Q: What does r2SCAN meta-GGA give for the jump of one solute Sn atom into a neighboring Al vacancy in Al in Fm-3m (2.83 Å jump with fractional vector 0, 0.5, 0.5) (remark: not checked against measurements)?
A: The energy barrier is 0.41 eV.

Task: estimate the RPBE result for the jump of one host Al atom into a neighboring Al vacancy in AuAl in P21/m (2.94 Å jump with fractional vector -0.11, -0.5, 0.36, from the 2e Al site whose nearest neighbor is Au at 2.59 Å to an equivalent one, cell with β = 92°) (remark: not checked against measurements).
Answer: energy barrier 0.62 eV